Calculated properties

compound	space group	case	functional	result
LaHfRh2	P4/mmm	-	RPA@r2SCAN	formation energy from the elements -0.68 eV atom⁻¹
VS2 (vanadium disulfide)	R-3m	using the TaS2 cell parameters	TM	net magnetic moment μ 0.33 μ_B/atom
Al5P4As	I-4	at 1 GPa	r²SCAN	lattice parameter a 8.682 Å; lattice parameter c 5.492 Å; density ρ 2.677 g/cm3; average distance from each atom to its closest neighbor 2.369 Å; shortest As–neighbor distance in the first coordination shell 2.434 Å; longest As bond length in the first coordination shell 2.434 Å
Al2ZnPdSr	I4mm	-	r²SCAN	V/N 20.4 Å³/atom